First-principles data

Compound	Space group	Case	Functional	Remark	Result	measured
Ba2ZrTiO6	P4/mmm	+1.5% biaxial strain in the (001) plane	GLLB-SC	-	theoretical E<sub>g</sub> (direct) 4.422 eV	-
orthorhombic ordered SnS<sub>0.5</sub>Se<sub>0.5</sub>	#31	at 6 GPa	r2SCAN+rVV10	-	lowest q = 0 optical phonon frequency ν<sub>opt</sub> (minus sign if imaginary) 39.52 cm^-1	-
trigonal ordered In<sub>0.75</sub>Ga<sub>0.25</sub>Se	#156	-	r2SCAN+D4	-	harmonic average of the effective mass of holes over crystal directions 0.208 m₀	-
Pb2HfZrO6	P4/mmm	at 8 GPa	LDA	-	theoretical E<sub>g</sub> (direct) 2.361 eV	-
zinc-blende SnS	-	-	r²SCAN	doubtful: it includes the strain energy of another functional's geometry	relative total energy (Cmcm phase taken as zero) 356.6 meV per atom	-
orthorhombic ordered Na<sub>0.5</sub>Li<sub>0.5</sub>TaO<sub>3</sub>	#25	-	GGA-PBEsol	-	atomic volume 12.3 Å³/atom	-
monoclinic ordered Hf<sub>0.5</sub>Zr<sub>0.25</sub>Ti<sub>0.25</sub>O<sub>2</sub>	#6	-	GGA-PBE	doubtful	harmonic average of the effective mass of holes over crystal directions 1.513 m₀	-
orthorhombic VWGe<sub>4</sub>	#26	-	PET-OMat-S (machine-learned potential)	-	formation energy per atom -0.03 eV/atom	-
CdHg3S4	P3m1	-	Stillinger-Weber (force field)	-	atomic volume 25.1 Å³/atom	-
rhombohedral BaTiO<sub>3</sub>	#160	-	PBE0	-	theoretical bandgap 4.54 eV	BaTiO3 (tetragonal, P4mm): band gap 3.2 eV
cubic ordered Mn<sub>3</sub>Al<sub>0.5</sub>Ga<sub>0.5</sub>C	#225	ferromagnetic configuration	optB88-vdW	-	density of states N(E) averaged over approximately E<sub>F</sub> ± 0.2 eV 0.761 states/eV per atom; spin polarization ratio near the Fermi energy -39.36 %; largest local spin magnetic moment μ<sub>spin</sub> 1.324 μ_B	-
rhombohedral LaScAl<sub>2</sub>O<sub>6</sub>	#155	at 7.5 GPa	LAK	-	electron band mass 2.09 m₀	-
Lu2Ge2O5	P-3m1	-	GGA-PBE	doubtful: it includes the strain energy of another functional's geometry	formation energy per atom -2.10 eV/atom	-
orthorhombic TiO<sub>2</sub>	#29	keeping the HfO<sub>2</sub> lattice	HSEsol	-	theoretical bandgap 3.45 eV	unstrained TiO2 (anatase, I41/amd): band gap 3.2 eV (bulk)
orthorhombic GaIn<sub>5</sub>As<sub>6</sub>	#25	-	MACE-MPA-0 (machine-learned potential)	-	atomic volume 28.7 Å³/atom	-
rhombohedral NiAl<sub>6</sub>	#166	-3.6% biaxial strain parallel to (0001)	GGA-PBEsol	-	ε<sub>⊥</sub> (normal to the (0001) plane) 2.698 %	-